Simulation summary

| crystal | space group | functional | other spins edge below the valence band top [eV] | other spins edge above the conduction band bottom [eV] |
|---|---|---|---|---|
| K4EuGe2Se6 | C2 | r2SCAN+rVV10 | 2.07 | 0.02 |
| KCeGeS4 | No. 4 | r2SCAN+rVV10 | 1.42 | 0.42 |
| YbIrF7 | No. 4 | r²SCAN | 0.35 | 2.76 |
| SrCr2(P2O7)2 | No. 2 | r2SCAN+U | 1.06 | 1.07 |
| MnNpO4(OH)2 | No. 2 | r2SCAN+U | 0.68 | 0.13 |
| BiCmI6 | No. 5 | r2SCAN+rVV10 | 0.14 | 0.30 |
| RbPuSnSe3 | P21/m | r2SCAN+rVV10 | 0.58 | 0.12 |
| Rb4BaPu3O12 | No. 148 | r2SCAN+U | 0.66 | 0.71 |
| CsPuTe2 | R-3m | r2SCAN+rVV10 | 1.08 | 1.05 |
| CsNiAsF6 | No. 5 | r2SCAN+U | 0.14 | 0.84 |
| CrAsS | No. 29 | r²SCAN | 0.10 | 0.22 |
| K4ReO5 | I4 | r²SCAN | 2.27 | 0.23 |
| C8H8Cl2CoN2S2 | No. 15 | r2SCAN+rVV10 | 0.39 | 0.43 |
| tundrite Na2Ce2TiSiO6(CO3)2 | - | r2SCAN+U | 2.43 | 0.02 |
| BaNiPdO4 | No. 74 | r2SCAN+U | 0.56 | 0.05 |
| Cs2RbEuF6 | P21/c | r²SCAN | 1.98 | 3.73 |